compound  symmetry  theory  calculated band gap [eV]
Cu2 F5 Li1  Cmcm  r2SCAN  1.42
NiAs-type cobalt monoantimonide  -  HSE06  0.00
Pd1 Ta1 Zr2  P4/mmm  r2SCAN  0.00
RbK3F4  Cmmm  HSE06  8.03
Ce1 Cl9 Cs3 Li2  P-3m1  HSE06  2.27
Na1 O2 Pu1  C2/c  HSE06  1.90
MgFeP2O7  P-1  HSE06  4.27
Cs3 Li1 Se6 Th2  C2/m  r2SCAN+rVV10  2.70